Relaxed structures from a DFT study of one impact of a neutral 15 eV Ar atom on a monolayer of WS2; incident along the normal, on a line that passes 0.49 Å from S at the top and 1.42 Å from W 1.6 Å below the top

They can include metastable forms, forms that only their symmetry keeps from distorting, and reference structures, such as a clean host or a free molecule. Many lattices were held, and may come from another functional. Learned potentials proposed many of the starting structures, and made any amorphous part.

A slab (72 S and 36 W atoms), relaxed in r2SCAN:
108
Lattice="-9.5117 16.4748 0 -9.5117 -16.4748 0 0 0 17.1" pbc="T T F"
S -9.511 -12.813 2.003
S -11.096 -10.067 2.003
S -7.926 -10.067 2.003
S -12.681 -7.322 2.003
S -9.511 -7.322 2.003
S -6.34 -7.322 2.003
S -14.267 -4.576 2.003
S -11.096 -4.576 2.003
S -7.926 -4.576 2.003
S -4.755 -4.576 2.003
S -15.852 -1.83 2.003
S -12.681 -1.83 2.003
S -9.511 -1.83 2.003
S -6.34 -1.83 2.003
S -3.17 -1.83 2.003
S -17.437 0.916 2.003
S -14.267 0.916 2.003
S -11.096 0.916 2.003
S -7.926 0.916 2.003
S -4.755 0.916 2.003
S -1.584 0.916 2.003
S -15.852 3.662 2.003
S -12.681 3.662 2.003
S -9.511 3.662 2.003
S -6.34 3.662 2.003
S -3.17 3.662 2.003
S -14.267 6.407 2.003
S -11.096 6.407 2.003
S -7.926 6.407 2.003
S -4.755 6.407 2.003
S -12.681 9.153 2.003
S -9.511 9.153 2.003
S -6.34 9.153 2.003
S -11.096 11.899 2.003
S -7.926 11.899 2.003
S -9.511 14.645 2.003
W -9.511 -14.643 3.565
W -11.096 -11.898 3.565
W -7.925 -11.898 3.565
W -12.681 -9.152 3.565
W -9.511 -9.152 3.565
W -6.34 -9.152 3.565
W -14.267 -6.406 3.565
W -11.096 -6.406 3.565
W -7.925 -6.406 3.565
W -4.755 -6.406 3.565
W -15.852 -3.66 3.565
W -12.681 -3.66 3.565
W -9.511 -3.66 3.565
W -6.34 -3.66 3.565
W -3.17 -3.66 3.565
W -17.437 -0.914 3.565
W -14.267 -0.914 3.565
W -11.096 -0.914 3.565
W -7.925 -0.914 3.565
W -4.755 -0.914 3.565
W -1.584 -0.914 3.565
W -15.852 1.831 3.565
W -12.681 1.831 3.565
W -9.511 1.831 3.565
W -6.34 1.831 3.565
W -3.17 1.831 3.565
W -14.267 4.577 3.565
W -11.096 4.577 3.565
W -7.925 4.577 3.565
W -4.755 4.577 3.565
W -12.681 7.323 3.565
W -9.511 7.323 3.565
W -6.34 7.323 3.565
W -11.096 10.069 3.565
W -7.925 10.069 3.565
W -9.511 12.815 3.565
S -9.51 -12.812 5.128
S -11.096 -10.067 5.128
S -7.925 -10.067 5.128
S -12.681 -7.321 5.128
S -9.51 -7.321 5.128
S -6.34 -7.321 5.128
S -14.266 -4.575 5.128
S -11.096 -4.575 5.128
S -7.925 -4.575 5.128
S -4.754 -4.575 5.128
S -15.851 -1.829 5.128
S -12.681 -1.829 5.128
S -9.51 -1.829 5.128
S -6.34 -1.829 5.128
S -3.169 -1.829 5.128
S -17.437 0.917 5.128
S -14.266 0.917 5.128
S -11.096 0.917 5.128
S -7.925 0.917 5.128
S -4.754 0.917 5.128
S -1.584 0.917 5.128
S -15.851 3.662 5.128
S -12.681 3.662 5.128
S -9.51 3.662 5.128
S -6.34 3.662 5.128
S -3.169 3.662 5.128
S -14.266 6.408 5.128
S -11.096 6.408 5.128
S -7.925 6.408 5.128
S -4.754 6.408 5.128
S -12.681 9.154 5.128
S -9.51 9.154 5.128
S -6.34 9.154 5.128
S -11.096 11.9 5.128
S -7.925 11.9 5.128
S -9.51 14.646 5.128
